Simulation summary

compound, space group, case, theory, remark, result
Al3Ir2La, "Cmcm, orthorhombic", -, HSE, -, density of states within about 0.4 eV of the Fermi level 0.378 states/eV per atom
Co2NiAl3, P4/mmm, "(101) surface, 10.7 Å film", EV93, -, theoretical band gap 0.00 eV
SrMgSn, Pnma, "(100) surface, 4.0 Å film", HSE, doubtful, work function 3.17 eV
Sb4SiSe8, "F-43m, cubic", -, r²SCAN, -, onset of strong absorption (10 per μm) 1.682 eV; reflectance at 589 nm 41.57 %; refractive index at 589 nm 4.449; extinction coefficient at 589 nm 0.875; refractive index at 193 nm 1.245; extinction coefficient at 193 nm 1.836
Sn2Au5Sb2, "C2/m, monoclinic", "neutral Sn antisite on the Sb site (Sn(Sb)), vs. pure elements, 27 atoms/cell", HSE, doubtful: it includes the strain energy of another functional's geometry, formation energy -0.30 eV
PtS, P42/m, "Sn substituting for S, 1 in 16", r2SCAN+SOC, doubtful: it includes the strain energy of another functional's geometry, substitution energy 2.30 eV
BaZn2Al5, Immm, -, r2SCAN+SOC, -, density of states within about 0.2 eV of the Fermi level 0.251 states/eV per atom
Al5Ni2Ta, "I4/mmm, tetragonal", -, PET-OMat-S (machine-learned potential), -, bulk modulus 137 GPa
Pd4Ag3AuZn2, Amm2, -, SG4, -, density of states within about 0.4 eV of the Fermi level 0.274 states/eV per atom; energy of mixing from Pd2Au2Zn and Pd2Ag2Zn in the I4/mmm structure -10.19 meV/atom
Pt4Ru4Mo4WTa3, "Immm, orthorhombic", -, GGA-PBEsol, -, longitudinal speed of sound in a polycrystal 5.596 km/s; transverse speed of sound in a polycrystal 3.081 km/s; elastic Debye temperature 414.7 K
W2La2O9, "P-1, triclinic", "substitutional K on the W site (K(W)) (5-fold site), substitution level 1/4", r2SCAN50, -, theoretical gap between filled and empty levels 5.202 eV; net spin moment of the cell 5 μB; largest spin moment on one atom 1.217 μB
CuUSb2, "P4/nmm, tetragonal", "(100) face, 6.4 Å thick layer", GGA-PBEsol, -, work function 3.96 eV